With DFT-r2SCAN, we obtain for Ta5MoMn4 in P4/mmm a Ta 5d projected DOS at the Fermi level (states/eV per Ta atom) of 0.22, a Mo 4d projected DOS at the Fermi level (states/eV per Mo atom) of 1.46 and a Mn 3d projected DOS at the Fermi level (states/eV per Mn atom) of 0.49.

Calculations on YScAg2 in P4/mmm with DFT-r2SCAN yield an Y 4d projected DOS at the Fermi level (states/eV per Y atom) of 0.80, a Sc 3d projected DOS at the Fermi level (states/eV per Sc atom) of 0.95 and an Ag 4d projected DOS at the Fermi level (states/eV per Ag atom) of 0.055.

Calculations on Mo2Mn4Zn3C3 in C2/c with DFT-r2SCAN yield a Mo 4d projected DOS at the Fermi level (states/eV per Mo atom) of 0.28, a Mn 3d projected DOS at the Fermi level (states/eV per Mn atom) of 0.19, a Zn 3d projected DOS at the Fermi level (states/eV per Zn atom) of 0.004 and a C 2p projected DOS at the Fermi level (states/eV per C atom) of 0.036.

With r²SCAN+rVV10, we obtain for Cs2UNpS4 in P2/m a U 6d projected DOS at the Fermi level (states/eV per U atom) of 0.33, a U 5f projected DOS at the Fermi level (states/eV per U atom) of 0.32, a Np 6d projected DOS at the Fermi level (states/eV per Np atom) of 0.24, a Np 5f projected DOS at the Fermi level (states/eV per Np atom) of 0.047 and a S 3p projected DOS at the Fermi level (states/eV per S atom) of 0.031.

With DFT-r2SCAN, we obtain for Ba3Zn5 in C2/m a Ba 5d projected DOS at the Fermi level (states/eV per Ba atom) of 0.88 and a Zn 3d projected DOS at the Fermi level (states/eV per Zn atom) of 0.006.

Calculations on La3Pd8Cu in R3m with DFT-r2SCAN yield a La 5d projected DOS at the Fermi level (states/eV per La atom) of 0.43, a La 4f projected DOS at the Fermi level (states/eV per La atom) of 0.039, a Pd 4d projected DOS at the Fermi level (states/eV per Pd atom) of 0.13 and a Cu 3d projected DOS at the Fermi level (states/eV per Cu atom) of 0.042.

With DFT-r2SCAN, we obtain for Sc2Ni4ZnGa3 in P-4m2 a Sc 3d projected DOS at the Fermi level (states/eV per Sc atom) of 0.65, a Ni 3d projected DOS at the Fermi level (states/eV per Ni atom) of 0.37, a Zn 3d projected DOS at the Fermi level (states/eV per Zn atom) of 0.013, a Ga 4s projected DOS at the Fermi level (states/eV per Ga atom) of 0.041 and a Ga 4p projected DOS at the Fermi level (states/eV per Ga atom) of 0.36.

Calculations on ZrCuZn in P63/mmc with DFT-r2SCAN yield a Zr 4d projected DOS at the Fermi level (states/eV per Zr atom) of 0.98, a Cu 3d projected DOS at the Fermi level (states/eV per Cu atom) of 0.12 and a Zn 3d projected DOS at the Fermi level (states/eV per Zn atom) of 0.015.